Computed values

Co4Mn3Ge6 (Cmm2) was studied in r2SCAN, where its maximum local moment m_max equals 3.99 μB, its saturation magnetization equals 0.70 T, its Fermi-level spin polarization magnitude equals 16 % and its energy of the lowest non-ferromagnetic order relative to the ferromagnetic state equals 8 meV per magnetic atom.

wurtzite MnO was studied in HSE06, where its maximum local moment m_max equals 4.02 μB, its saturation magnetization equals 0.00 T and its energy of the lowest non-ferromagnetic order relative to the ferromagnetic state equals -167 meV per magnetic atom. As measured, MnO (rock-salt, Fm-3m) has an ordered moment of 4.7 μB (for Mn).

Cm6NiSi2 (P-62m) was studied in r2SCAN, where its calculated VBM–CBM gap equals 0.00 eV.

Within r2SCAN, MoTl2O6 (I41/a) is found to have a volume per atom of 12.8 Å^3/atom.

Within a learned potential, on a structure that the potential relaxed and DFT didn't, PbIn4LiSb3 (P-43m) is found to have a MLIP-relaxed volume (no DFT relaxation) of 31.41 Å^3/atom, a MLFF formation energy E_form of the MLFF-optimised structure without DFT re-optimisation of -0.126 eV/atom and an energy relative to competing phases from a machine-learning potential, on a geometry optimized with the potential but not with DFT of 97 meV atom⁻¹.

Within HSE06, rock-salt CaO (Fm-3m) is found to have a calculated VBM–CBM gap of 5.31 eV. When it is measured, the band gap is 6.9 eV (rocksalt).

Within r²SCAN+U, V2Cu3O6 (C2/m) is found to have a ρ of 5.54 g cm⁻³ and a DOS at the Fermi level of 0.252 per eV per atom.

Within r2SCAN, Ta5MnPb4LiS11 (R3m) is found to have an enthalpy of formation of -1.08 eV/atom.

Within r2SCAN, Li5MgAl3TiF20 (Cmm2) is found to have an enthalpy of formation of -3.63 eV/atom.

Within r2SCAN, AgNaSiF6 (P321) is found to have a ρ of 3.72 g cm⁻³, an energy above the convex hull of competing phases of 5 meV atom⁻¹ and a cohesive energy Ec of 4.44 eV/atom.

Within the learned potential PET-MAD, at its own relaxed structure and not DFT's, CuPtMo3S8 (R3m) is found to have a volume after relaxation with a machine learning potential of 17.83 Å^3/atom, a formation energy from a machine learning potential at its own optimized geometries of -0.667 eV/atom and an energy relative to competing phases from a machine-learning potential at its own optimized geometries of 133 meV atom⁻¹.

β-KrF2 was studied in HSE06, where its calculated VBM–CBM gap equals 4.90 eV.